When the (110) surface of NbN [I41md] (5.1 Å film) is calculated with DFT-r2SCAN, the CBM depth below vacuum is 2.70 eV.
We ran DFT-PBEsol on the ordered Mg0.25Zn0.75S0.25Se0.75(010) surface [No. 8] (8.0 Å film) and found that its CBM depth below vacuum is 3.65 eV.
When a film with its surfaces parallel to the (100) planes of strontium tellurate (SrTeO4) (about 8 Å thick, with Se for the outermost O) is calculated with HISS, the CBM depth below vacuum is 4.47 eV.
We ran DFT-HSE06 on the (010) surface of In3GaP3Sb [Amm2] (20.9 Å film) and found that its CBM depth below vacuum is 4.13 eV.